Computed values

Q: What does r2SCAN+rVV10 give for VMo2N5 (space group Cmcm)?
A: The magnetization M is 0.00 μB per atom.

Task: estimate the r2SCAN+rVV10 result for RaMgCl4 (space group I41/a).
Answer: magnetization M 0.00 μB per atom

Q: What does r2SCAN meta-GGA give for Sr3Ru4O16 (space group P-4) (remark: the magnetic order is undecided)?
A: The magnetization M is 0.09 μB per atom.

Task: estimate the r2SCAN meta-GGA result for Ti3AlN (space group Pm-3m).
Answer: magnetization M 0.00 μB per atom

Task: estimate the r2SCAN meta-GGA result for Ba4As2Se (space group I-42d).
Answer: magnetization M 0.00 μB per atom

Task: estimate the r2SCAN+U result for Ba2Pt2O5 (space group P21/m).
Answer: magnetization M 0.00 μB per atom

Q: What does r2SCAN meta-GGA give for LiTh2N3 (space group Immm)?
A: The magnetization M is 0.00 μB per atom.

Task: estimate the r2SCAN meta-GGA result for TiIrGe (space group F-43m).
Answer: magnetization M 0.29 μB per atom

Q: What does r2SCAN+rVV10 give for NbPdTe5 (space group Pmma)?
A: The magnetization M is 0.00 μB per atom.

Task: estimate the DFT (PBEsol) result for HfIr5Ga2 (space group I4/mmm).
Answer: magnetization M 0.00 μB per atom

Task: estimate the r2SCAN meta-GGA result for ordered Ba0.5Sr3.5Si2Se3 (space group P21/m).
Answer: magnetization M 0.00 μB per atom

Task: estimate the r2SCAN meta-GGA result for Na3Ti3Mo4Si4N16 (space group Pm).
Answer: magnetization M 0.00 μB per atom

Q: What does r2SCAN meta-GGA give for Mn2Co3Ga (space group P-3m1)?
A: The magnetization M is 0.72 μB per atom.

Task: estimate the r2SCAN meta-GGA result for MgRhTl (space group Cmcm).
Answer: magnetization M 0.00 μB per atom

Task: estimate the r2SCAN meta-GGA result for CoNiSi2 (space group Pmn21) (remark: the magnetic order is undecided).
Answer: magnetization M 0.04 μB per atom

Q: What does HSE06 hybrid DFT give for ordered CdTe0.5Se0.5 (space group I-42d)?
A: The magnetization M is 0.00 μB per atom.

Q: What does r2SCAN meta-GGA give for Cs2Ba3Mo3Re2O20 (space group I-42d)?
A: The magnetization M is 0.00 μB per atom.

Task: estimate the r2SCAN meta-GGA result for LiSr2Mg2ScN4 (space group P21/c).
Answer: magnetization M 0.00 μB per atom

Q: What does r2SCAN+rVV10 give for K2SbH (space group I4mm)?
A: The magnetization M is 0.00 μB per atom.

Q: What does r2SCAN+rVV10 give for SrPdO3 (space group Pnma)?
A: The magnetization M is 0.00 μB per atom.

Q: What does r2SCAN+rVV10 give for Ba2InO3Cl (space group P4/nmm)?
A: The magnetization M is 0.00 μB per atom.

Task: estimate the r2SCAN meta-GGA result for BaSc6Ir6Al2Sb2 (space group P-4m2).
Answer: magnetization M 0.00 μB per atom

Q: What does r2SCAN+U give for Mg10Ni5Sc4O21 (space group C2/m)?
A: The magnetization M is 0.00 μB per atom.

Q: What does rev-vdW-DF2 give for GaSe (space group P-6m2)?
A: The magnetization M is 0.00 μB per atom.

Q: What does revTPSS give for RuOs3 (space group P63/mmc)?
A: The magnetization M is 0.00 μB per atom.

Task: estimate the r2SCAN+rVV10 result for NaO3 (space group Pcca).
Answer: magnetization M 0.00 μB per atom

Q: What does DFT (PBEsol) give for Lu4InTe3 (space group P2/c)?
A: The magnetization M is 0.00 μB per atom.

Task: estimate the HSE06 hybrid DFT result for Ag4Bi2O5 (space group Pnna).
Answer: magnetization M 0.00 μB per atom

Task: estimate the r2SCAN meta-GGA result for CuMg2InTe4 (space group I-42m).
Answer: magnetization M 0.00 μB per atom

Q: What does r2SCAN meta-GGA give for KZn4P3 (space group R-3m)?
A: The magnetization M is 0.00 μB per atom.

Q: What does HSE06 hybrid DFT give for ordered CuAlW1.5Mo0.5O8 (space group P1)?
A: The magnetization M is 0.00 μB per atom.

Task: estimate the r2SCAN meta-GGA result for Nd6Mg23 (space group Fm-3m) (remark: 4f moments left out).
Answer: magnetization M 0.00 μB per atom